DFT results

With LDA on r²SCAN+rVV10 geometries, we obtain for a slab model of the antipolar orthorhombic Pbca ZrO₂ (001) surface (free-standing, 6 cation layers) (indexed with a = 10.1 Å, b = 5.3 Å, c = 5.1 Å, no adsorbates, La-doped in the first cation layer, 2 La on Zr sites and 1 O vacancy per 53 Å² cell) (remark: the same calculation in r2SCAN+rVV10 missed its lab check; the doped film is only metastable with the dopants in the middle) a segregation energy from the film's middle (negative if favorable) of -1.040 eV per La.
With one-shot HSE06 on r²SCAN+rVV10 orbitals and geometries, we obtain for a slab model of the antipolar orthorhombic Pbca HfO₂ (001) surface (free-standing, 6 cation layers) (bare slab with 2 La replacing Hf in the second cation layer and 1 oxygen vacancy per 52 Å² in-plane cell, indices in the 10.0 × 5.2 × 5.0 Å basis) (remark: the same calculation in r2SCAN+rVV10 missed its lab check; includes a lasting rearrangement of the host) a segregation energy from the film's middle (negative if favorable) of -0.494 eV per La.
With one-shot HSE06 on r²SCAN+rVV10 orbitals and geometries, we obtain for a free-standing (110) film of 6 cation layers cut from rutile (P42/mnm) TiO2 (2×1 cell, bare, doped with 1 La for Ti and 1 interstitial H per 38 Å² cell, dopants in the second cation layer) (remark: the same calculation in r2SCAN+rVV10 missed its lab check) a segregation energy from the film's middle (negative if favorable) of -0.378 eV per La.
With one-shot HSE06 on r²SCAN+rVV10 orbitals and geometries, we obtain for a free-standing (1̄11) slab of monoclinic (P21/c) Hf₀.₅Zr₀.₅O₂ with 6 cation layers (Hf and Zr in alternate planes, with 2 H2O taken up on each face, doped with 1 La for Hf and 1 interstitial H per 44 Å² cell, dopants in the second cation layer at the face with the higher vacuum level before doping) (remark: the same calculation in r2SCAN+rVV10 missed its lab check) a segregation energy from the film's middle (negative if favorable) of -0.146 eV per La.